DFT results

1. C12H8MnN6O5 (P-1): r2SCAN+rVV10 shifted to the HSE06 gap n (λ = 589 nm, E at 34° to b) 1.61, refractive index (589 nm, 51° from c) 1.90, refractive index for 589 nm light polarised at an angle of 12° to the a-axis 1.95
2. BaAlSi4O3N5 (Cmc21): r2SCAN shifted to the HSE06 gap refractive index n_a at 589 nm 1.89, refractive index n_b at 589 nm 1.83, n (E ∥ c, λ = 589 nm) 1.85
3. MgGeSe3 (P21/m): r2SCAN+rVV10 shifted to the HSE06 gap refractive index n_b at 589 nm 2.59, refractive index (589 nm, 44° from c) 2.83, refractive index for 589 nm light polarised at an angle of 35° to the a-axis 3.13
4. PdTeO3 (P21/m): r2SCAN+rVV10 shifted to the HSE06 gap refractive index for 589 nm light polarised at an angle of 19° to the a-axis 2.33, refractive index (589 nm, 32° from c) 2.42, refractive index n_b at 589 nm 2.52
5. MgFeGe2O6 (P21/c): r2SCAN+U shifted to the HSE06 gap refractive index at 589 nm approximately along c* 1.85, refractive index n_b at 589 nm 1.86, refractive index for 589 nm light polarised at an angle of 6° to the a-axis 1.88
6. Bi3NbO7 (C2221): r2SCAN shifted to the HSE06 gap refractive index n_a at 589 nm 2.55, refractive index n_b at 589 nm 2.59, n (E ∥ c, λ = 589 nm) 2.54
7. Na4Ru(NO2)6·H2O (C2/c): r2SCAN shifted to the HSE06 gap refractive index n_b at 589 nm 1.82, refractive index for 589 nm light polarised at an angle of 37° to the a-axis 1.82, refractive index (589 nm, 32° from c) 1.91
8. C6H2CdN2O4 (P21/c): r2SCAN+rVV10 shifted to the HSE06 gap refractive index for 589 nm light polarised at an angle of 36° to the a-axis 1.71, refractive index n_b at 589 nm 1.91, refractive index (589 nm, 50° from c) 1.97
9. K2ThBr2Cl4 (I4/mmm): r2SCAN+rVV10 shifted to the HSE06 gap ordinary refractive index at 589 nm 1.74, n (E ∥ c, λ = 589 nm) 1.77
10. AuF3 (R-3c): r2SCAN shifted to the HSE06 gap ordinary refractive index at 589 nm 6.17, n (E ∥ c, λ = 589 nm) 6.32
11. Mn8O10Cl3 (P1): r2SCAN+U shifted to the HSE06 gap refractive index nearly perpendicular to (100) at a wavelength of 589 nm 2.18, refractive index (589 nm, 7° from c) 2.22, n (λ = 589 nm, E at 24° to b) 2.23
12. PaTaVO6 (P-31c): r2SCAN+U shifted to the HSE06 gap ordinary refractive index at 589 nm 2.42, n (E ∥ c, λ = 589 nm) 2.19